{"formula": "MgZnO2 (Pmc21) with Sn replacing 12.5% of the Zn atoms, i.e. 2.6×10²¹ Sn atoms per cm³", "case": "neutral dopants arranged periodically in an ordered alloy, fixed undoped r2SCAN cell, without spin-orbit interaction", "xc": "LAK on r2SCAN geometries", "remark": "not checked against measurements; the host is distorted throughout the cell", "theoretical ⟨EIB⟩ − EV of the lowest gap impurity band [eV]": 0.09, "theoretical minimum energy of the lowest impurity band in the band gap, measured from the valence band maximum [eV]": -0.02, "theoretical top of the lowest impurity band in the gap above the valence band edge [eV]": 0.15, "lowest in-gap IB filling [%]": 100, "Sn character of the lowest in-gap impurity band [%]": 6, "fraction on the neighbours of Sn of the lowest impurity band in the gap [%]": 20}
{"formula": "MgZnO2 (Pmc21) with Ge replacing 12.5% of the Mg atoms, i.e. 2.6×10²¹ Ge atoms per cm³", "case": "neutral dopants arranged periodically in an ordered alloy, fixed undoped r2SCAN cell, without spin-orbit interaction", "xc": "r2SCAN", "remark": "not checked against measurements; the host is distorted throughout the cell; the valence band edge is ill-defined", "theoretical ⟨EIB⟩ − EV of the lowest gap impurity band [eV]": 0.15, "theoretical minimum energy of the lowest impurity band in the band gap, measured from the valence band maximum [eV]": 0.06, "theoretical top of the lowest impurity band in the gap above the valence band edge [eV]": 0.23, "lowest in-gap IB filling [%]": 100, "Ge character of the lowest in-gap impurity band [%]": 0.0, "fraction on the neighbours of Ge of the lowest impurity band in the gap [%]": 22}
{"formula": "MgZnO2 (Pmc21) with Ge on 6.25% of the Zn sites (1.3×10²¹ cm⁻³)", "case": "ordered alloy, periodic array of neutral dopants, at the undoped r2SCAN lattice, site symmetry m, no spin-orbit coupling", "xc": "HSE06 on r2SCAN geometries", "remark": "not checked against measurements; another form is close in energy, and other methods may prefer it", "theoretical ⟨EIB⟩ − EV of the lowest gap impurity band [eV]": 0.23, "theoretical minimum energy of the lowest impurity band in the band gap, measured from the valence band maximum [eV]": 0.15, "theoretical top of the lowest impurity band in the gap above the valence band edge [eV]": 0.32, "lowest in-gap IB filling [%]": 100, "Ge character of the lowest in-gap impurity band [%]": 6, "fraction on the neighbours of Ge of the lowest impurity band in the gap [%]": 23}